{"formula": "ruthenium cobalt nickel silicide (Ru2CoNiSi4)", "sg": "Cmmm", "case": "+0.5% equibiaxial strain in (010)", "xc": "DFT-r2SCAN", "remark": "doubtful: the average over energy may be far from the value at the Fermi level itself, and can even change the other way", "density of states within about 0.2 eV of the Fermi level [states/eV per atom]": 0.599}
{"formula": "U-Ru-Ga compound URuGa5", "sg": "P4/mmm", "xc": "TM", "remark": "not the ground state", "net magnetic moment [μB/atom]": 0.3}
{"formula": "Ga7P2As3Sb2", "sg": "Cm", "xc": "DFT-HSE06", "theoretical band gap [eV]": 0.9}
{"formula": "titanium germanide (TiGe)", "sg": "Cmmm", "case": "in the TiSi lattice", "xc": "DFT-HSE06", "density of states within about 0.2 eV of the Fermi level [states/eV per atom]": 0.332}